{"compound": "amorphous SiO2 with 4.1 OH/nm²", "system": "reaction [C5H9O2]* + HfCl4 → Cl* + [C5H9O2]HfCl3 at a full inhibitor layer of pivalic acid (bound by tBuCOOH + OH* → C5H9O2* + H2O; 2.8 per nm²), less one molecule per cell,, 10 Pa gas pressure, 1.45 nm² cell", "method": "transition-state theory on rev-vdW-DF2//r2SCAN+rVV10", "remark": "not checked against measurements; one patch of a glass that a learned potential made; the slab has a lower form; with estimated vibrations", "log10 of the forward rate constant from the adsorbed state (s⁻¹) at 250 °C": -1.5}